Simulation summary

r2SCAN meta-GGA predicts that a B dopant on an O site in ceria (CeO2) has a Bader charge on B for defect charge state q = +5 of 2.38 e.